DFT results

an optimally tuned hybrid with spin-orbit coupling predicts that tetragonal CdZnTe2 [I-42d, No. 122] has a calculated Eg of 1.92 eV.